## TlAgAlF5 [Imm2]
LDA results
remark: doubtful: it includes the strain energy of another functional's geometry
energy of mixing ΔE<sub>mix</sub> (reference states: Tl<sub>2</sub>AlF<sub>5</sub> and Ag<sub>2</sub>AlF<sub>5</sub>, both in space group I4mm): 23.32 meV atom⁻¹

## orthorhombic Ag<sub>3</sub>Al<sub>2</sub>F<sub>10</sub>Tl [Pmm2]
LDA results
remark: doubtful: it includes the strain energy of another functional's geometry
energy of mixing ΔE<sub>mix</sub> (reference states: Tl<sub>2</sub>AlF<sub>5</sub> and Ag<sub>2</sub>AlF<sub>5</sub>, both in space group I4mm): -0.080 meV atom⁻¹